Calculated properties

crystal  symmetry  method  result
C$_{14}$H$_{17}$ClN$_{2}$OS$_{2}$  P$\bar{1}$, No. 2  r2SCAN+rVV10  nearest-neighbour H–N distance 1.02 angstrom; nearest-neighbour C–H distance 1.08 angstrom; nearest-neighbour C–O distance 1.22 angstrom; nearest-neighbour C–N distance 1.33 angstrom; shortest C–C bond length 1.38 angstrom; nearest-neighbour C–S distance 1.68 angstrom
Y4RuRh  I41/amd  r2SCAN  mean Bader effective charge Q$_{B}$ of Y 1.37 e; mean Bader effective charge Q$_{B}$ of Ru -2.81 e; mean Bader effective charge Q$_{B}$ of Rh -2.67 e